Computed values

| Compound | Space group | Case | Functional | Result |
|---|---|---|---|---|
| Co3Ga | P63/mmc | (10-10) surface | r2SCAN | E_surf 1.43 J m-2 |
| Ta7S12 | C2/m | - | r²SCAN+rVV10 | formation energy per atom -1.24 eV per atom |
| Mg2HfO4 | R-3m | - | r²SCAN+rVV10 | magnetic moment per atom 0.00 μB per atom |
| VO(AsO4) | P21/c | - | r²SCAN+rVV10 | shear modulus of elasticity 24 GPa; Young's modulus 60 GPa |